Calculated properties

According to HSE06 hybrid DFT, N(O) in ferroelectric orthorhombic HfO2 (3-coordinate O site, mean O–Hf bond length 2.10 Å, spin-only moments 1 μB (charge +2) and 0 μB (charge +1), charge +1 in a higher-lying local minimum) has a (2+/+) charge transition level above the VBM of 2.10 eV and a (2+/+) charge transition level below the CBM of 3.99 eV.